First-principles data

With LDA, we obtain for Hf1 Pt1 S4 (P1) (at 1.5 GPa) (remark: doubtful) a mh* (harmonic average over directions) of 0.865 m_0.

With BEEF-vdW, we obtain for Be4 Mg2 Se1 Te5 (Cm) (at 3 GPa) (remark: doubtful) a mh* (harmonic average over directions) of 0.395 m_0.

With r2SCAN, we obtain for O5 Sc2 Ti1 (Cmcm) (+1.6% biaxial strain parallel to (001)) a mh* (harmonic average over directions) of 1.465 m_0, an E_strained − E_unstrained of 6.623 meV atom⁻¹ and a mean in-plane stress σ∥ (positive = tensile) of 5.452 GPa.

With PBEsol, we obtain for Ag2CdCl4 (C2/m) (remark: doubtful) a mh* (harmonic average over directions) of 3.648 m_0.

Calculations on dolomite CaMgC2O6 with PBEsol (remark: doubtful) yield a mh* (harmonic average over directions) of 3.844 m_0.

Calculations on Hf2 N2 Se1 (P6_3/mmc) (+1.6% biaxial strain parallel to (0001)) with r2SCAN yield a mh* (harmonic average over directions) of 0.429 m_0, an E_strained − E_unstrained of 8.264 meV atom⁻¹ and a mean in-plane stress σ∥ (positive = tensile) of 5.551 GPa.

With GLLB-SC, we obtain for KTlI2 (R-3m) (at 2 GPa) a mh* (harmonic average over directions) of 0.898 m_0.

With HSE06, we obtain for Li6PO5Br (F-43m) (+0.5% biaxial strain in the (001) plane) (remark: doubtful) a mh* (harmonic average over directions) of 2.491 m_0.

With GLLB-SC, we obtain for O8 Sn1 Ti3 (P2) (remark: doubtful) a mh* (harmonic average over directions) of 1.591 m_0.

Calculations on C4H16Cl6N2Pt (Immm) with r2SCAN+rVV10 (remark: doubtful) yield a mh* (harmonic average over directions) of 4.602 m_0.

Calculations on C10H20MgO12 (P-1) with HLE17 (remark: doubtful) yield a mh* (harmonic average over directions) of 5.924 m_0.

Calculations on Mg2 N4 Si1 Sn1 (I-4) with vdW-DF2 yield a mh* (harmonic average over directions) of 1.144 m_0.